Computed values

We ran ωB97M-V//ωB97X-D3(BJ) on gaseous W(PH3)⁺ (cation of: (phosphine)tungsten) and found that its lowest-energy spin multiplicity is 6.
We ran ωB97M-V//ωB97X-D3(BJ) on gaseous NbI3⁺ (cation of: niobium triiodide) and found that its lowest-energy spin multiplicity is 2.
When gaseous InH(NEt2)⁻ (anion of: (diethylamido)hydridoindium) is calculated with ωB97M-V//ωB97X-D3(BJ), the lowest-energy spin multiplicity is 1.
We ran ωB97M-V//ωB97X-D3(BJ) on gaseous RhH(chd)⁺ (rearranged, cation of: (1,3-cyclohexadiene)hydridorhodium) and found that its lowest-energy spin multiplicity is 2.
When gaseous Cu(NH2) is calculated with ωB97M-V//PBE0-D3(BJ), the spin multiplicity 2S+1 of the electronic ground state is 1.
We ran ωB97M-V//ωB97X-D3(BJ) on gaseous RhF (name: rhodium monofluoride) and found that its lowest-energy spin multiplicity is 3.
When gaseous [MoBr4]2 is calculated with ωB97M-V//PBE0-D3(BJ) (remark: a ground state's spin is unsure), the spin multiplicity 2S+1 of the electronic ground state is 5.
When gaseous Fe(CO)3(NMe3)⁻ (anion of: tricarbonyl(trimethylamine)iron) is calculated with ωB97M-V//ωB97X-D3(BJ) (remark: spin-contaminated), the lowest-energy spin multiplicity is 2.
We ran ωB97M-V//PBE0-D3(BJ) on gaseous MoCl5(NCMe) (NCMe: acetonitrile) and found that its spin multiplicity 2S+1 of the electronic ground state is 2.
When gaseous FeI2 is calculated with ωB97M-V//PBE0-D3(BJ), the spin multiplicity 2S+1 of the electronic ground state is 5.
We ran ωB97M-V//ωB97X-D3(BJ) on gaseous WS2 (name: tungsten disulfide) (remark: a ground state's spin is unsure) and found that its lowest-energy spin multiplicity is 3.
When gaseous AuMe3(PEt3) is calculated with ωB97M-V//PBE0-D3(BJ), the spin multiplicity 2S+1 of the electronic ground state is 1.
We ran ωB97M-V//ωB97X-D3(BJ) on gaseous TaEtCl2⁻ (anion of: dichloro(ethyl)tantalum) (remark: a ground state's spin is unsure) and found that its lowest-energy spin multiplicity is 2.
When gaseous NBr⁺ (cation of: nitrogen monobromide) is calculated with ωB97M-V//ωB97X-D3(BJ), the lowest-energy spin multiplicity is 2.
When gaseous BCl(NMe2)⁺ (cation of: chloro(dimethylamido)boron) is calculated with ωB97M-V//ωB97X-D3(BJ), the lowest-energy spin multiplicity is 1.
We ran ωB97M-V//ωB97X-D3(BJ) on gaseous InH(NEtMe)⁺ (cation of: (ethylmethylamido)hydridoindium) and found that its lowest-energy spin multiplicity is 1.